NaBiSb (sodium bismuth antimonide) (P-6m2) / r2SCAN, intrinsic part, bands filled at 300 K / spin Hall conductivity (r2SCAN) 331 ħ/e S/cm / unconventional spin Hall conductivity (r²SCAN, spin polarisation along the spin flow) 283 ħ/e S/cm
KNaGa2Sb8 (potassium sodium gallium antimonide) (Pmn21) / HSE06 / computed lowest direct bandgap 0.73 eV
NiCu2Zn (P4/mmm) / r²SCAN / crystal density 9.06 g/cm³ / formation energy with respect to competing phases 6 meV/atom / cohesive energy (E_coh) 3.60 eV/atom / DOS(EF) 0.25 per eV per atom
Bi12SnO20 (I23) / HSE06, with r2SCAN's spin-orbit correction / computed absorber energy bandgap (Eg) in the photodiode 3.33 eV
Au2SnSb (gold tin antimonide) (P63/mmc) / r²SCAN / crystal density 11.34 g/cm³ / formation energy with respect to competing phases 29 meV/atom / cohesive energy (E_coh) 3.22 eV/atom / DOS(EF) 0.38 per eV per atom
Ba2Ni3N2 (barium nickel nitride) (Cmce) / r²SCAN / crystal density 5.90 g/cm³ / formation energy with respect to competing phases 18 meV/atom / cohesive energy (E_coh) 4.44 eV/atom / DOS(EF) 0.37 per eV per atom
RuPtP6 (ruthenium platinum phosphide) (Pn-3) / r2SCAN+rVV10 / volume 16 Å3/atom
Co-Ni compound CoNi2 (Immm) / OFR2 / formation energy per atom 0.0 eV/atom
Tl4TiSnO6 (thallium titanium tin oxide) (P-1) / r2SCAN+U / formation energy per atom -1.7 eV/atom
SiTe2O8 (P2), (10-1) facet / r²SCAN (remark: perhaps lowered by a distortion) / surface formation energy 1.5 J/m^2
MgIn4P4Te (R3m) / r2SCAN+rVV10 / bulk modulus B 63 GPa
Hf2TlC MAX phase / PBEsol / intrinsic (phonon-limited) resistivity along the easy transport direction at room temperature 8.16 uOhm cm / ratio of the largest to the smallest principal resistivity 5.86 / phonon contribution to the electrical resistivity at 77 K (Ziman formula) 1.82 uOhm cm / temperature coefficient of the phonon-limited resistivity at room temperature 0.383 % per K / τ_Drude(300 K) 26.1 fs / ħω_p (PBEsol) 4.08 eV
Zr2H (zirconium hydride) (Pn-3m) / PBEsol / G 27 GPa / elastic modulus 74 GPa
Na4MgGa10Ge(N3)4N12 (Cmc21) / HSE06 / computed lowest direct bandgap 3.09 eV
Se8S (C2) / HSE06 / computed band gap 2.0 eV
ZnGa3HfN5 (zinc gallium hafnium nitride) (R3m) / r2SCAN+rVV10 / crystal density 7.50 g/cm³ / formation energy with respect to competing phases 8 meV/atom / cohesive energy (E_coh) 5.06 eV/atom